When Ca2AgCuF8 [P-1] is calculated with r²SCAN+U, the Ag 4d PDOS per atom integrated over occupied states is 9.3, the VBM-referenced center of mass of the occupied Ag 4d partial DOS is -2.26 eV, the Cu 3d PDOS per atom integrated over occupied states is 9.1, the VBM-referenced center of mass of the occupied Cu 3d partial DOS is -3.09 eV, the F 2p PDOS per atom integrated over occupied states is 5.7 and the VBM-referenced center of mass of the occupied F 2p partial DOS is -2.99 eV.
When C₉H₅NO₃ [Pbcn] is calculated with HSE06, the calculated Eg (direct) is 2.61 eV and the calculated Eg (with SOC) is 2.58 eV.